With MACE-MPA-0 (machine-learned potential), we obtain for In5N2As3 (Imm2) an E_form of -0.03 eV/atom.

Calculations on ZrTaMoSi6 (P2) with HSE (remark: doubtful: it includes the strain energy of another functional's geometry) yield an E_form of -0.52 eV/atom.

Calculations on GaPt₂Mg (I4/mmm) with r²SCAN yield an E_form of -0.80 eV/atom.

Calculations on Cr₂CaAs₂ (P-3m1) with GGA-PBEsol (remark: not the ground state) yield an E_form of -0.27 eV/atom.

Calculations on beta-Ag₂CdI₄ (I-42m) with vdW-DF3-opt2 yield an E_form of -0.62 eV/atom.

With LDA, we obtain for NiHfSc (P4/nmm) (remark: doubtful: it includes the strain energy of another functional's geometry) an E_form of -0.27 eV/atom.

Calculations on CdHg₂SeTe₂ (Cm) with r2SCAN+rVV10 yield an E_form of -0.30 eV/atom.

Calculations on Bi₂Ca₂Ba₃O₂ (P-4m2) with HSE yield an E_form of -1.71 eV/atom.

Calculations on YZr3N4 (Pm-3m) with r²SCAN yield an E_form of -1.92 eV/atom.

Calculations on Ga₂Na₂SeTe₃ (C2) with optPBE-vdW yield an E_form of -0.67 eV/atom.

Calculations on Al₂ScGaN₄ (Cm) with LDA (remark: doubtful: it includes the strain energy of another functional's geometry) yield an E_form of -1.39 eV/atom.

With PET-OMAD-S (machine-learned potential), we obtain for Tl₂Lu₂SSe₃ (P3m1) an E_form of -1.23 eV/atom.

With r2SCAN-L, we obtain for FeSr₂O₂F₂ (I4/mmm) (remark: doubtful: it includes the strain energy of another functional's geometry) an E_form of -2.93 eV/atom.

Calculations on Ti₅CN₄ (P-6m2) with rev-vdW-DF2 (remark: doubtful: it includes the strain energy of another functional's geometry) yield an E_form of -1.31 eV/atom.

Calculations on ScGa3N3As (P3m1) with r²SCAN yield an E_form of -0.65 eV/atom.

Calculations on Sr3SeTe2 (P-3m1) with PET-OMAD-S (machine-learned potential) yield an E_form of -1.84 eV/atom.

Calculations on KAlS2 (I-42d) with r²SCAN yield an E_form of -1.50 eV/atom.

With r²SCAN, we obtain for LiBeP (P-6m2) an E_form of 0.21 eV/atom.

With SCAN, we obtain for GaIn₂P₃ (R3) (remark: doubtful: it includes the strain energy of another functional's geometry) an E_form of -0.34 eV/atom.

Calculations on Sn₄Ga₂Pt₂SrBa (Amm2) with rMS-RPBEl (remark: doubtful: it includes the strain energy of another functional's geometry) yield an E_form of -0.71 eV/atom.

With PET-OMat-S (machine-learned potential), we obtain for SnHgN₂ (I-42d) an E_form of 0.51 eV/atom.

Calculations on AlNaCs₂H₆ (Fm-3m) with MS-PBEl yield an E_form of -0.25 eV/atom.

Calculations on Pd₃Te₂ (R32) with HSE yield an E_form of -0.55 eV/atom.

Calculations on GaIr₂Hf (I4/mmm) with LAK (remark: doubtful: it includes the strain energy of another functional's geometry) yield an E_form of -0.94 eV/atom.

With HSE, we obtain for Al₂In₃As₃Sb₂ (R3m) an E_form of -0.33 eV/atom.

Calculations on PdCo₂Mn (P4mm) with PET-OMat-S (machine-learned potential) yield an E_form of 0.00 eV/atom.

With r2SCAN+rVV10, we obtain for TaCuO₃ (R-3c) (remark: doubtful: it includes the strain energy of another functional's geometry) an E_form of -2.30 eV/atom.

Calculations on In₃Ru₂Ti₃ (P-62m) with r2SCAN+D3(BJ)+SOC yield an E_form of -0.42 eV/atom.

Calculations on YBr₂Cl (P1) with r²SCAN (remark: doubtful: it includes the strain energy of another functional's geometry) yield an E_form of -2.41 eV/atom.

Calculations on WMoTaC3 (P-6) with HSE yield an E_form of -0.21 eV/atom.

Calculations on Fe₃LaSr₂O₉ (P-3m1) with vdW-DF-C09 (remark: doubtful: it includes the strain energy of another functional's geometry) yield an E_form of -2.62 eV/atom.

With HSE, we obtain for KTaF6 (R-3) (remark: doubtful: it includes the strain energy of another functional's geometry) an E_form of -3.40 eV/atom.